| Formula | Symmetry | System | Functional | Remark | Result |
|---|---|---|---|---|---|
| gaseous bis(1-dimethylamino-2-methyl-2-propoxo)tin (Sn(dmamp)2) | - | C atom (bonded to 3 H and N; one of 4 alike), isolated molecule | r²SCAN on r²SCAN+rVV10 geometries | - | atoms-in-molecules (AIM) charge on C in the ground state 0.26 e; Bader charge of C with the core hole (hole charge included) -0.77 e; range (max − min) of C 1s shifts over like atoms in the initial-state approximation 0.34 eV |
| low-density amorphous InGaZnO4 (5.24 g/cm³) | - | O atom (bonded to 3 In; 3.98 Å from the defect) at an O vacancy holding two H (charge +2; as one H on metal and a hydroxyl; the missing O was bonded to 2 In and 1 Ga; nearest metals Ga at 1.8 Å, In at 2.3 Å, In at 2.4 Å, Ga at 3.2 Å and In at 3.4 Å) | LAK on r²SCAN geometries | such values missed their lab check; a learned potential made the glass | oxygen-17 quadrupolar coupling C_Q 5.12 MHz |
| an isolated pair of neutral Be and Y atoms | - | lowest electronic state found, spin-unrestricted | scalar-relativistic CCSD(T) | less sure, as one determinant describes the pair poorly; unlike r2SCAN's | Nα − Nβ at R = 1.8 Å 3 |
| Ba7Al4Ge9 | Fmm2 | r2SCAN structure, axes c < a < b | r²SCAN + spin-orbit coupling + Boltzmann transport with a constant relaxation time | the same calculation in r2SCAN missed its lab check on Hall coefficients for a constant mean free path; so anisotropic that a polycrystal's value can lie far from the mean | weak-field ordinary Hall coefficient at 295 K with the magnetic field along the a axis 14.7 ×10⁻¹⁰ m³/C; ordinary RH at 295 K (H ∥ b, low-field limit, negative if electron-like) 3.30 ×10⁻¹⁰ m³/C; ordinary part of the weak-field Hall coefficient at 295 K for H//c (RH < 0 if electron-like) -35.5 ×10⁻¹⁰ m³/C; ordinary ⟨RH⟩ (295 K, B → 0, orientation average) -5.83 ×10⁻¹⁰ m³/C |